When monoclinic VRhPt in C2/m, No. 12 is calculated with DFT-r2SCAN, the mean Bader charge (V) is 1.29 e, the mean Bader charge (Rh) is -0.38 e and the mean Bader charge (Pt) is -0.91 e.
When monoclinic C$_{4}$H$_{6}$O$_{4}$Zn in P2$_{1}$/c, No. 14 is calculated with r2SCAN+rVV10, the mean Bader charge (Zn) is 1.39 e, the mean Bader charge (H) is 0.07 e, the mean Bader charge (C) is 0.81 e and the mean Bader charge (O) is -1.26 e.
We ran DFT-r2SCAN on tetragonal ScPd$_{2}$Si$_{2}$ in I4/mmm, No. 139 and found that its mean Bader charge (Sc) is 1.64 e, its mean Bader charge (Pd) is -0.83 e and its mean Bader charge (Si) is 0.01 e.
We ran DFT-r2SCAN on rhombohedral Sc$_{4}$ZnAl$_{3}$ in R-3m, No. 166 and found that its mean Bader charge (Sc) is 1.32 e, its mean Bader charge (Zn) is -1.22 e and its mean Bader charge (Al) is -1.36 e.
When orthorhombic La$_{6}$PtIn$_{3}$ in Pnnm, No. 58 is calculated with DFT-r2SCAN, the mean Bader charge (La) is 1.15 e, the mean Bader charge (Pt) is -2.14 e and the mean Bader charge (In) is -1.58 e.
We ran r2SCAN+rVV10 on Rb2TcOCl5 in I4mm and found that its mean Bader charge (Rb) is 0.88 e, its mean Bader charge (Tc) is 1.93 e, its mean Bader charge (O) is -0.67 e and its mean Bader charge (Cl) is -0.60 e.
When hexagonal Zr$_{2}$Ga in P6$_{3}$/mmc, No. 194 is calculated with DFT-r2SCAN, the mean Bader charge (Zr) is 0.79 e and the mean Bader charge (Ga) is -1.58 e.
When orthorhombic SrZnOSe in Pnma, No. 62 is calculated with DFT-r2SCAN, the mean Bader charge (Sr) is 1.56 e, the mean Bader charge (Zn) is 1.05 e, the mean Bader charge (O) is -1.37 e and the mean Bader charge (Se) is -1.24 e.
We ran DFT-r2SCAN on rhombohedral Y$_{4}$Ru$_{2}$Ag in R-3m, No. 166 and found that its mean Bader charge (Y) is 1.44 e, its mean Bader charge (Ru) is -2.34 e and its mean Bader charge (Ag) is -1.10 e.
When tetragonal AgBS$_{2}$O$_{8}$ in P4/ncc, No. 130 is calculated with DFT-r2SCAN, the mean Bader charge (Ag) is 0.85 e, the mean Bader charge (B) is 2.45 e, the mean Bader charge (S) is 4.05 e and the mean Bader charge (O) is -1.43 e.
When monoclinic (H$_{3}$O)$_{2}$SnF$_{6}$·2H$_{2}$O in P2$_{1}$/c, No. 14 is calculated with r2SCAN+rVV10, the mean Bader charge (Sn) is 2.83 e, the mean Bader charge (O) is -1.24 e, the mean Bader charge (H) is 0.67 e and the mean Bader charge (F) is -0.76 e.
We ran DFT-r2SCAN on tetragonal Ni$_{4}$IrPt$_{5}$ in P4/mmm, No. 123 and found that its mean Bader charge (Ni) is 0.43 e, its mean Bader charge (Ir) is 0.09 e and its mean Bader charge (Pt) is -0.37 e.
When tetragonal LaRuGe$_{3}$ in I4mm, No. 107 is calculated with DFT-r2SCAN, the mean Bader charge (La) is 1.56 e, the mean Bader charge (Ru) is -0.79 e and the mean Bader charge (Ge) is -0.26 e.
We ran r2SCAN+rVV10 on CdSnSb2 in I-42d and found that its mean Bader charge (Cd) is 0.33 e, its mean Bader charge (Sn) is 0.39 e and its mean Bader charge (Sb) is -0.36 e.
We ran DFT-r2SCAN on Pd2Pt5Zn2 in C2/m and found that its mean Bader charge (Pd) is 0.06 e, its mean Bader charge (Pt) is -0.31 e and its mean Bader charge (Zn) is 0.73 e.
We ran DFT-r2SCAN on delafossite silver aluminate in R-3m, No. 166 and found that its mean Bader charge (Ag) is 0.52 e, its mean Bader charge (Al) is 2.58 e and its mean Bader charge (O) is -1.55 e.
We ran DFT-r2SCAN on monoclinic AgAu(CN)$_{4}$ (silver tetracyanoaurate) in P2/c, No. 13 and found that its mean Bader charge (Ag) is 0.77 e, its mean Bader charge (Au) is 0.85 e, its mean Bader charge (C) is 0.93 e and its mean Bader charge (N) is -1.34 e.
We ran DFT-r2SCAN on monoclinic Nb$_{5}$VRu$_{4}$ in C2/m, No. 12 and found that its mean Bader charge (Nb) is 0.82 e, its mean Bader charge (V) is 0.88 e and its mean Bader charge (Ru) is -1.24 e.
When hexagonal LuPdAl in P-62m, No. 189 is calculated with DFT-r2SCAN, the mean Bader charge (Lu) is 1.61 e, the mean Bader charge (Pd) is -2.45 e and the mean Bader charge (Al) is 0.84 e.
We ran DFT-r2SCAN on CaYCu2 in P4/mmm and found that its mean Bader charge (Ca) is 1.29 e, its mean Bader charge (Y) is 1.50 e and its mean Bader charge (Cu) is -1.40 e.
We ran DFT-r2SCAN on Zr2Co3Ru in P63/mmc and found that its mean Bader charge (Zr) is 1.46 e, its mean Bader charge (Co) is -0.55 e and its mean Bader charge (Ru) is -1.27 e.
When orthorhombic La$_{2}$Ni$_{5}$Pt$_{5}$ in Pmmm, No. 47 is calculated with DFT-r2SCAN, the mean Bader charge (La) is 1.68 e, the mean Bader charge (Ni) is 0.05 e and the mean Bader charge (Pt) is -0.72 e.
We ran DFT-r2SCAN on orthorhombic La$_{2}$Rh$_{2}$PtSi$_{3}$ in Amm2, No. 38 and found that its mean Bader charge (La) is 1.60 e, its mean Bader charge (Rh) is -0.94 e, its mean Bader charge (Pt) is -1.57 e and its mean Bader charge (Si) is 0.09 e.
We ran DFT-r2SCAN on cubic MgNi$_{3}$B in Pm-3m, No. 221 and found that its mean Bader charge (Mg) is 1.61 e, its mean Bader charge (Ni) is -0.39 e and its mean Bader charge (B) is -0.44 e.
We ran r2SCAN+U on CeGaO₃ in Pnma and found that its mean Bader charge (Ce) is 2.15 e, its mean Bader charge (Ga) is 2.00 e and its mean Bader charge (O) is -1.38 e.
When Na2ThGeSe4 in P2/m is calculated with r2SCAN+rVV10, the mean Bader charge (Na) is 0.86 e, the mean Bader charge (Th) is 2.21 e, the mean Bader charge (Ge) is 0.78 e and the mean Bader charge (Se) is -1.18 e.
We ran r2SCAN+rVV10 on RbIO2Cl2 in Cmcm and found that its mean Bader charge (Rb) is 0.89 e, its mean Bader charge (I) is 2.43 e, its mean Bader charge (Cl) is -0.57 e and its mean Bader charge (O) is -1.08 e.
When half-Heusler MgNiBi in F-43m, No. 216 is calculated with DFT-r2SCAN, the mean Bader charge (Mg) is 1.57 e, the mean Bader charge (Ni) is -0.94 e and the mean Bader charge (Bi) is -0.63 e.
We ran r2SCAN+rVV10 on monoclinic InAl$_{2}$Sb$_{3}$ in Cc, No. 9 and found that its mean Bader charge (In) is 0.53 e, its mean Bader charge (Al) is 1.80 e and its mean Bader charge (Sb) is -1.38 e.
We ran DFT-r2SCAN on hexagonal Y$_{3}$NiHg$_{2}$In$_{3}$ in P-62m, No. 189 and found that its mean Bader charge (Y) is 1.67 e, its mean Bader charge (Ni) is -0.94 e, its mean Bader charge (Hg) is -1.62 e and its mean Bader charge (In) is -0.28 e.
We ran DFT-r2SCAN on AuTl2 in I4/mcm and found that its mean Bader charge (Au) is -0.45 e and its mean Bader charge (Tl) is 0.22 e.
When orthorhombic RhAsSe in Pca2$_{1}$, No. 29 is calculated with DFT-r2SCAN, the mean Bader charge (Rh) is 0.08 e, the mean Bader charge (As) is 0.23 e and the mean Bader charge (Se) is -0.31 e.